[PBEsol ΔSCF on r²SCAN+rVV10 geometries] amorphous Al2O3 with 7.2 F atoms/nm², C atom (bonded to 3 H and C; one of 2 alike) of intact adsorbed iPrOH, coverage 0.90 per nm² (remark: its lab check passed, but had no case like this; one small patch, and a learned potential made the glass; the surface is metastable, as it has a lower form): BE(C 1s) relative to E_vac of the surface prior to adsorption (single-line experimental calibration) = 291.46 eV
[PBEsol ΔSCF on r²SCAN+rVV10 geometries] (2×2)-O/Ru(0001) (0.25 ML, hcp hollow), C atom (in C3H7ClSi; bonded to 2 H, C and Si) of reacted Si(nPr)Cl3 (split into C3H7ClSi (on O and Ru) and 2 × Cl (on Ru)), coverage 0.99 per nm² (remark: its lab check passed, but had no case like this; other products may be lower): C 1s core-level binding energy relative to EF (calibrated against one experimental peak) = 283.79 eV
[r²SCAN ΔSCF on r²SCAN+rVV10 geometries] amorphous SiO2 surface at a coverage of 4.1 Si-CH3 groups per nm², C atom (in a molecule with no bond to the surface; bonded to H and 2 C; one of 5 alike) of intact adsorbed aniline, coverage 0.69 per nm² (remark: its lab check passed, but had no case like this; one small patch, and a learned potential made the glass): BE(C 1s) relative to E_vac of the surface prior to adsorption (single-line experimental calibration) = 288.71 eV
[RPBE ΔSCF on r²SCAN+rVV10 geometries] adsorbate-free Rh(111), C atom (bonded to H and 2 C, and to Rh of the surface; one of 5 alike) of intact adsorbed aniline, coverage 1.01 per nm² (remark: its lab check passed, but had no case like this): C 1s core-level binding energy relative to EF (calibrated against one experimental peak) = 284.34 eV
[r²SCAN ΔSCF on r²SCAN+rVV10 geometries] p(2×2)-O/Ir(111) (0.25 ML, fcc hollow), C atom (in C9H15Pt; bonded to H, 2 C and Pt, and to Ir of the surface) of the adsorbed product of the step Pt(MeCp)Me3 → C9H15Pt* + H* (Pt(MeCp)Me3 dissociates at a C-H bond of the ring's methyl), coverage 0.98 per nm² (remark: its lab check passed, but had no case like this; the product may have lower forms): C 1s core-level binding energy relative to EF (calibrated against one experimental peak) = 284.29 eV
[HSE06 ΔSCF on r²SCAN+rVV10 geometries] hydroxylated monoclinic HfO2(-111), with 2.3 terminal OH and 2.3 bridging OH per nm², C atom (in C12H14Hf; bonded to 3 H and C; 1.1 Å above the adsorbate-free surface's top heavy atom) of the adsorbed product of the step O-H* + O-Hf(MeCp)2(OMe)* → (O)2Hf(MeCp)2* + MeOH (earlier: Hf(MeCp)2Me(OMe) binds at O-H and loses Me as CH4), coverage 0.76 per nm² (remark: its lab check passed, but had no case like this; the product may have lower forms): BE(C 1s) relative to E_vac of the surface prior to adsorption (single-line experimental calibration) = 290.33 eV
[RPBE ΔSCF on r²SCAN+rVV10 geometries] pristine RuAl(110), C atom (bonded to O and W; one of 3 alike) of intact adsorbed W(CO)6, coverage 1.00 per nm² (remark: its lab check passed, but had no case like this; at best metastable, as a reacted form is lower): C 1s core-level binding energy relative to EF (calibrated against one experimental peak) = 285.72 eV
[r²SCAN ΔSCF on r²SCAN+rVV10 geometries] bare Al(111), C atom (in CO; bonded to O, and to Al of the surface) of the adsorbed product of the step Mo(CO)6 → Mo(CO)5* + CO*, coverage 0.91 per nm² (remark: its lab check passed, but had no case like this; the product may have lower forms): C 1s core-level binding energy relative to EF (calibrated against one experimental peak) = 285.85 eV